Simulation summary

CO4Si (P21) by MACE-MPA-0 (machine-learned potential) -> wavenumber of the lowest-lying optical phonon at the Brillouin zone centre (negative if imaginary) 31.58 cm^-1
BiGeInTe4 (I-4m2) by PET-OMat-S (machine-learned potential) -> wavenumber of the lowest-lying optical phonon at the Brillouin zone centre (negative if imaginary) -102.7 cm^-1